DFT results

H2O2 on the clean, siloxane-closed (0001) surface of α-quartz SiO2, adsorbed as the whole molecule, 0.70 per square nanometre by HSE06-D3//r²SCAN+rVV10 (remark: not checked against measurements) -> energy of adsorption, negative when adsorption is favorable -0.25 eV